Computed values

Hg3Tl (Pm-3m), r2SCAN structure; HSE06 + Boltzmann transport with a constant mean free path (remark: not checked against measurements); transverse orbital magnetoresistance ratio averaged over three axes for field times mean free path of 100 T nm 1.8 %; transverse orbital magnetoresistance ratio averaged over three axes for field times mean free path of 1000 T nm 31 %; longitudinal orbital MR (three-axis average, field × mean free path = 100 T nm) 1.5 %; longitudinal orbital MR (three-axis average, field × mean free path = 1000 T nm) 18 %
β-Si3N4(0001) with 6.0 NH2 and 6.0 NH per nm², N atom (in C10H24MoN3; bonded to 2 C and Mo) of the adsorbed product of the step N-H* + Mo(NtBu)2(NMe2)2 → N-Mo(NtBu)2(NMe2)* + HNMe2, coverage 0.67 per nm²; PBEsol ΔSCF on r2SCAN+rVV10 geometries (remark: its lab check passed, but had no case like this; the product may have lower forms); N 1s core-level binding energy (CLBE, from the surface's pre-adsorption vacuum level, aligned to one measured peak) 402.47 eV; ΔEB(N 1s) relative to the substrate line 1.92 eV
OH-terminated α-cristobalite SiO₂(101) with 4.9 single Si-OH groups per nm², band of the skeletal bend at C bonded to three C and N (mixed with the skeletal bend at Mo bonded to three N and O; rock of CH3 bonded to C; the 3rd highest in wavenumber of 3 such; 4 modes per cell) at the reacting site after the step O-H* + Mo(NtBu)2(NMe2)2 → O-Mo(NtBu)2(NMe2)* + HNMe2, in-plane cell area of 1.6 nm²; r2SCAN+rVV10 (remark: such values missed their lab check in r2SCAN+rVV10; the product may have lower forms; less sure, as it couples to atoms that were held); harmonic wave number of the lowest-energy mode in the band 359 cm⁻¹; highest harmonic normal-mode frequency within the band 382 cm⁻¹; harmonic wavenumber ν̃ probed by a surface-normal electric field 378 cm⁻¹; infrared absorption wavenumber (harmonic approx., in-plane field) 373 cm⁻¹
sinoite (disilicon dinitride oxide), V(N)–F(O) center, charge -1, spin 1/2, about C1 symmetry, nucleus: Si with 1 O at 1.66 Å, 2 N at 1.78 to 1.81 Å and 1 Si at 2.52 Å, 3.01 Å from the atom with the most spin; DD-PBE0 on HSE06 geometries; spin density integrated over the atom's Voronoi cell 0.129 electrons